Simulation summary

r2SCAN with spin–orbit coupling predicts that holes in SrNiC2 in Amm2 (remark: The undoped crystal's own electrons and holes change the coefficient by 10 μV/K or more up to 10¹⁹ per cm³ at 300 K, up to 10²⁰ at 600 K and up to 10²¹ at 900 K, and the second set's often at heavier doping and lower temperature too. Those values, of which some even have their sign reversed, hang on the gap, and on giving electrons and holes the same relaxation time. r2SCAN usually makes a gap too narrow. HSE06 gives these bands a gap of 0.51 eV) has a peak thermoelectric power factor per relaxation time at room temperature of 8.3 ×10¹⁰ W/(m K² s), a peak thermoelectric power factor per relaxation time at 600 K of 26 ×10¹⁰ W/(m K² s) and a peak thermoelectric power factor per relaxation time at 900 K of 39 ×10¹⁰ W/(m K² s). r2SCAN with spin–orbit coupling predicts that n-type carriers in rhombohedral AgSn$_{2}$TeS$_{3}$ in R$\bar{3}$m (remark: The undoped crystal's own electrons and holes change the coefficient by 10 μV/K or more up to 10¹⁹ per cm³ at 300 K, up to 10²⁰ at 600 K and up to 10²⁰ at 900 K, and the second set's often at heavier doping and lower temperature too. Those values hang on the gap, and on giving electrons and holes the same relaxation time. r2SCAN usually makes a gap too narrow. HSE06 gives these bands a gap of 0.49 eV) has a peak thermoelectric power factor per relaxation time at room temperature of 12 ×10¹⁰ W/(m K² s), a peak thermoelectric power factor per relaxation time at 600 K of 27 ×10¹⁰ W/(m K² s) and a peak thermoelectric power factor per relaxation time at 900 K of 41 ×10¹⁰ W/(m K² s). HSE06 with spin–orbit coupling gives holes in calcite-type AlBO3 in R-3c a peak thermoelectric power factor per relaxation time at room temperature of 15 ×10¹⁰ W/(m K² s), a peak thermoelectric power factor per relaxation time at 600 K of 43 ×10¹⁰ W/(m K² s) and a peak thermoelectric power factor per relaxation time at 900 K of 63 ×10¹⁰ W/(m K² s). r2SCAN with spin–orbit coupling predicts that p-type carriers in trigonal Ag$_{3}$O in P$\bar{3}$1m (remark: The undoped crystal's own electrons and holes change the coefficient by 10 μV/K or more up to 10²¹ per cm³ at 300 K, up to 10²¹ at 600 K and up to 10²¹ at 900 K, and the second set's often at heavier doping and lower temperature too. Those values, of which some even have their sign reversed, hang on the overlap, and on giving electrons and holes the same relaxation time. r2SCAN can close a real gap. HSE06 gives these bands no gap) has a peak thermoelectric power factor per relaxation time at room temperature of 0.014 ×10¹⁰ W/(m K² s), a peak thermoelectric power factor per relaxation time at 600 K of 0.22 ×10¹⁰ W/(m K² s) and a peak thermoelectric power factor per relaxation time at 900 K of 0.24 ×10¹⁰ W/(m K² s).